amorphous mixed oxide of indium, gallium and zinc in the atomic proportions 5:1:3, O atom (bonded to 3 In and 1 Zn; 3.32 Å from the defect) at an O vacancy (charge 0; the missing O was bonded to 3 In and 1 Zn; nearest metals In at 1.7 Å, In at 1.9 Å, Zn at 2.2 Å, In at 2.7 Å and In at 3.5 Å) by LAK on r²SCAN geometries (remark: such values missed their lab check; a learned potential made the glass) → NQCC C_Q for ¹⁷O -1.62 MHz
alpha-cristobalite SiO2 (101) surface, single silanol coverage 4.9 /nm², reaction O-Ta(NMe2)4* + H → O-Ta(NMe2)3* + HNMe2 (ligand's removal by a hydrogen atom; following O-H* + Ta(NMe2)5 → O-Ta(NMe2)4* + HNMe2; the grafted Ta is bonded to one O of the surface), 1.63 nm² surface cell by HSE06-D3(BJ)//r²SCAN+rVV10 with a ωB97M-V cluster correction (remark: not checked against measurements; other bonds change too) → reverse reaction barrier relative to the adsorbed product state 1.78 eV, overall kinetic barrier for reaction and desorption (largest cumulative climb between any state and a later one) 1.03 eV
3-atom molybdenum cluster adsorbed on the (2×1)-reconstructed Si(100) surface passivated by one NH2 and one H per dimer, with all NH2 aligned on one side of the row, lowest-energy structure found, surface reactions included by rev-vdW-DF2 (remark: the same calculation in r2SCAN+rVV10 missed its lab check; an atom lies within the surface; it reacts with the surface, and a lower structure may well be missing) → energy per atom relative to the bulk metal 1.95 eV, average binding energy per atom of the supported cluster, free-atom reference (positive = bound) 4.81 eV
aluminium (space group Fm-3m, cubic), Zr_Al at the (111) intrinsic stacking fault by r²SCAN (VASP) (remark: not checked against measurements; the reference site may not be converged) → ΔE_seg (site adjacent to the fault plane, nearest position, negative = segregation favored) -0.232 eV